PBEsol, with HSE06's band energies run on BeCd₂HgTe₄ (No. 121) finished: weighted hole mobility, the mobility times the density-of-states mass to the power 3/2 = 43 cm²/(V s), hole mobility in the basal plane, where the crystal is tetragonal, trigonal or hexagonal = 110 cm²/(V s)